Computed values

r2SCAN+rVV10 gives the etch step H(g) → H (on the site's neighbour N), with the surface's Si-N parted (the first reaction of H• near the Si-N back bond of (*N)2SiF2; once the site has reacted with 1 HF) on amorphous Si3N4 with 4.3 F and 4.3 NH per nm² (near the site: one N that starts bonded to Si at 1.72, Si at 1.74 and Si at 1.77 Å, 1.16 nm² cell) (remark: its edge-sharing tetrahedra may be unusually reactive; one patch of a glass that a learned potential made; one site of one small amorphous model; the surface is metastable, as it has a lower form) a zero-point energy correction to the reaction energy relative to the separated reactants of 0.27 eV.
r2SCAN+rVV10 predicts that the ligand transfer F* + AlCl(CH3)2 → CH3* + AlFCl(CH3), which hands CH3 to a top Zr atom (originally bonded to 6 F; already with 1 CH3 in place of as many F) on β-ZrF4(100) slab (surface unit cell of 1.54 nm²) (remark: the product has a lower form) has a ZPE correction to the reaction energy (separated reactants → separated products) of -0.03 eV.
r2SCAN+rVV10 gives the etch step (*O)2HfF2 + HF(g) → (*O)HfF3 + *OH (HF breaking the Hf-O back bond; once the site has reacted with 1 HF; Hf in place of the reacting Si atom; the site also has a dative bond to *OH) on α-cristobalite SiO2(101) at a single-silanol coverage of 4.9 groups/nm² (1.63 nm² supercell) (remark: the path runs on past a lower adduct) a zero-point energy correction to the reaction energy relative to the separated reactants of 0.10 eV.
r2SCAN+rVV10 predicts that the reaction Cl* + H* → HCl(g) (recombinative desorption) at neighbouring atoms of two dimers in one row (Ge-Cl and Ge-H) on otherwise clean 2×1-reconstructed Ge(001) with the first atom's dimer partner replaced by one Ga atom (surface cell area 2.56 nm²) has a difference in zero-point energy between the separated products and the reactant state (products minus reactant) of -0.06 eV.
r2SCAN+rVV10 gives the reaction Hf-O + HCl → Hf-Cl + H-O of one molecule with one Hf-O bond in amorphous HfAl2O5 (at one 2.27 Å bond picked as typical, with the attacked Hf bonded to 7 O, and the leaving O to 3 Al and 1 Hf at angles of 79°, 100° and 125° to the bond) (remark: a learned potential made the glass; other bonds change too; the molecule falls apart with no barrier) a ZPE correction to ΔE_rxn (relative to the separated gas molecule and glass) of 0.19 eV.
r2SCAN+rVV10 gives the reaction Si-O + HCl → Si-Cl + H-O of one molecule with one Si-O bond in HfSiO4 with an amorphous structure (one site chosen for a low-lying TS, bond length 1.61 Å, attacked Si neighbors: 4 O, leaving O neighbors: 1 Si + 1 Hf, Si–O–Hf angle: 109°) (remark: a learned potential made the glass; other bonds change too; the molecule splits at another bond first; the attacked bond doesn't fully break) a ZPE correction to ΔE_rxn (relative to the separated gas molecule and glass) of 0.14 eV.
r2SCAN+rVV10 gives the ligand transfer O* + Hacnac → O-H* + acnac* (acnac = 4-iminopent-2-en-2-olate), which hands acnac to a top Mg atom (originally bonded to 5 O) on clean MgO(100) surface (surface unit cell of 1.41 nm²) (remark: the ligand ends on another atom) a ZPE correction to the reaction energy (separated reactants → product) of 0.00 eV.
r2SCAN+rVV10 predicts that the etch step (*Si)(*SiH)2Si• + Br2(g) → (*Si)(*SiH)2SiBr + Br(g) (the dangling bond taking Br from Br2) on Si(110), with one H on each top Si atom (1.25 nm² cell) (remark: without the halogen atom's spin-orbit coupling) has a ZPE correction to the reaction energy (separated reactants → separated products) of 0.01 eV.
r2SCAN+rVV10 predicts that the ligand transfer F* + AlH(CH3)2 → H* + AlF(CH3)2, which hands H to a top Zr atom (originally bonded to 5 F and 3 O) on fluorinated m-ZrO2(-111) with 18.0 F/nm² (surface unit cell of 1.33 nm²) (remark: the product has a lower form; the starting site has a lower form; the surface is metastable, as it has a lower form) has a ZPE correction to the reaction energy (separated reactants → separated products) of 0.06 eV.
r2SCAN+rVV10 predicts that the etch step (*Ge)GeBr3 + HBr(g) → *GeH + GeBr4(g) (HBr breaking the last Ge-Ge back bond; once the site has reacted with 2 HBr) on Ge(100)-(2×1), with one Br on each dimer atom (1.28 nm² cell) (remark: includes the strain of a crowded layer; may include the relief of strain in an etched pit) has a ZPE correction to the reaction energy (separated reactants → separated products) of 0.04 eV.
r2SCAN+rVV10 predicts that the etch step F(g) → F (on its neighbour Si), with none of the surface's bonds parted, though Ge-Si is stretched to 3.0 Å (the first reaction of F• near the Ge-Si back bond of (*Si)2(*SiF)GeF) on Si0.5Ge0.5(100)-(2×1), with one F on each dimer atom (near the site: one Si atom starts bonded to Si at 2.35, Ge at 2.39, Ge at 2.40, Ge at 2.40 Å, 1.22 nm² cell) (remark: its electronic state is in doubt; one random arrangement of the alloy) has a ZPE correction to the reaction energy (separated reactants → product) of 0.05 eV.
r2SCAN+rVV10 predicts that the ligand transfer F* + PCl3 → Cl* + PFCl2, which hands Cl to a top Zn atom (originally bonded to 4 F and 1 O) on fluorinated w-ZnO(10-10) (11.9 F/nm²) (surface unit cell of 1.34 nm²) (remark: the product has a lower form; the surface is metastable, as it has a lower form) has a ZPE correction to the reaction energy (separated reactants → separated products) of 0.02 eV.